Ir1 Nb1 Pd1 (Cmcm) | r²SCAN | ΔE$_f$: -0.5 eV/atom
As1 C1 Nb1 Ta1 (P$\bar{6}$m2) | r²SCAN | Ta 5d partial density of states at the Fermi level per eV per Ta atom: 0.44 | Nb 4d partial density of states at the Fermi level per eV per Nb atom: 0.53 | C 2p partial density of states at the Fermi level per eV per C atom: 0.076 | As 4s partial density of states at the Fermi level per eV per As atom: 0.014 | As 4p partial density of states at the Fermi level per eV per As atom: 0.15